First-principles data

compound, system, method, remark, weakening of adsorption relative to the clean surface (positive if weaker) [eV]
CH3CH2I adsorbed on Ru(0001) precovered with 1.3 hfac per nm², "1.59 nm² cell, hfac: hexafluoroacetylacetonate", optB88-vdW//rev-vdW-DF2, the same calculation in rev-vdW-DF2 missed its lab check on clean surfaces; the clean surface's cell may differ in width, -0.36